compound & case & theory & remark & in-plane IR intensity per cell (x + y) [km/mol] \\
\hline
low-cristobalite SiO2(101) (single-silanol coverage: 4.9 nm⁻²) & band of the O-C stretch of CH2 bonded to C and O (mixed with the C-C stretch of CH3 bonded to C; one mode per cell) at the reacting site after the step O-H* + SiMe3(OEt) → O-SiMe2(OEt)* + CH4, simulation cell of 1.6 nm² & PBEsol & not checked against measurements; the product may have lower forms; rough, from few k-points & 190 \\